DFT results

| Compound | Symmetry | System | Theory | Remark | Result |
|---|---|---|---|---|---|
| Cu₂ZnSiTe₂S₂ | C2 | carriers: holes | HSE06 with spin-orbit coupling where it matters, at 300 K | - | hole density-of-states effective mass (HSE06) 0.81 m0 |
| ZrAs₂ | Pnma | - | r2SCAN | - | bulk modulus K 117 GPa |
| Fe₈Co | I4/mmm | - | r2SCAN+rVV10 | - | heat of formation -0.06 eV/atom |
| AlIr2O6 | P42/mnm | - | r2SCAN | - | net magnetic moment μ 0.00 μB/atom |
| Mg₂ZnO₃ | P-3m1 | - | the study of doping limits (r2SCAN, against HSE06's band edges) | - | n-type Fermi-level limit below E_C 1.02 eV; E_pin(p-type) − E_VBM 0.54 eV |
| Y₃Te₂ | P-3m1 | - | r2SCAN+rVV10 | the magnetic order is undecided | net magnetic moment μ 0.11 μB/atom |
| Zr₁₆CoSi₇ | I422 | - | r2SCAN | - | heat of formation -0.72 eV/atom |
| SrMg₆In₄ | P-6m2 | - | PBEsol | - | bulk modulus K 40 GPa |